According to rMGGAC, rhombohedral BaAs2O4 (R-3m) has a calculated band gap of 2.80 eV.
At the HSE06 hybrid DFT level, rhombohedral Ba2Au3 (R-3m) shows a calculated band gap of 0.00 eV.
According to DFT-LDA, cubic Rh3Ru (Pm-3m) (same cell size and shape as Rh3Co) has a calculated band gap of 0.00 eV.
At the r2SCAN meta-GGA level, monoclinic Li5HBr3F (Cm) shows a calculated band gap of 4.64 eV.
At the r2SCAN meta-GGA level, tetragonal Al2Se2Te (I41md) ([100] axis strained by -4.5%, remaining dimensions unchanged) shows a calculated band gap of 2.75 eV.
At the DFT-LDA level, tetragonal ordered Sn0.25Ge0.75Te2 (P-4) shows a calculated band gap of 0.00 eV.
At the r2SCAN+rVV10 level, hexagonal cobalt carbodiimide (CoCN2) (P63/mmc) ((0001) biaxial strain, ε = -3%) shows a calculated band gap of 0.00 eV.
As measured, In2S3 (β, I41/amd) has a band gap of 2.0 eV. According to rVV10, rhombohedral indium sulfide (In2S3) (R-3m) (remark: doubtful: it relaxed to a cell whose proportions differ from the given one's by over 8%) has a calculated band gap of 0.40 eV.
At the HSE06 hybrid DFT level, K2LiYI6 (Fm-3m) shows a calculated band gap of 4.02 eV.
Experimentally, ZrSe2 (P-3m1) has a band gap of 1.2 eV. According to GGA-PBEsol, tetragonal zirconium diselenide (ZrSe2) (I-42d) has a calculated band gap of 1.42 eV.
At the PBEsol0 level, LiFeF6 (R-3) (+1.8% shear strain between [0001] and [11-20]) shows a calculated band gap of 4.87 eV.
According to r2SCAN0, rhombohedral MgYScHfO6 (R3) has a calculated band gap of 7.49 eV.
According to evGW0@r2SCAN, Ag2ZnGeSe2Te2 (C2) has a calculated band gap of 0.31 eV.
According to DFT-LDA, orthorhombic NbV3Ni8 (Immm) ((001) in-plane biaxial strain of +1%, no out-of-plane cell relaxation) has a calculated band gap of 0.00 eV.
In experiments on MgGeP2 (sphalerite, F-43m), the band gap is 2.0 eV. At the rSCAN level, tetragonal magnesium germanium phosphide (MgGeP2) (P-4m2) shows a calculated band gap of 0.54 eV.
According to HISS+SOC, trigonal ordered ReS0.5Se1.5 (P-3m1) has a calculated band gap of 0.00 eV.
According to HSEsol, CsLaHgBr6 (P312) (at 1 GPa) has a calculated band gap of 3.14 eV.
According to AM05, tetragonal ordered PbS0.5Se0.25Te0.25 (I-4m2) (at a pressure of 1.5 GPa) (remark: doubtful: the gap is so narrow that the bands may be crossed or inverted) has a calculated band gap of 0.07 eV.
At the MGGAC level, trigonal PbSiTeO6 (P312) shows a calculated band gap of 3.15 eV.
At the DFT-LDA level, tetragonal MgAg2SnSe4 (P-42m) (uniaxially strained by +1.5% along [001]) shows a calculated band gap of 0.00 eV.
At the DFT-LDA level, MgZn2Se3 (P3m1) shows a calculated band gap of 1.46 eV.
At the HSE06 hybrid DFT level, hexagonal ditungsten nitride (W2N) (P63/mmc) ((0001) biaxial strain, ε = +0.8%) shows a calculated band gap of 0.00 eV.
At the HSE06 hybrid DFT level, WAl3 (Pm-3m) shows a calculated band gap of 0.00 eV.
At the r2SCAN meta-GGA level, orthorhombic BeSiN2 (Pna21) shows a calculated band gap of 5.80 eV.